DFT results

Q: What does PET-OMAD-S (machine-learned potential) give for SnSi3O8 in Cmmm?
A: The atomic volume is 8.9 A^3/atom.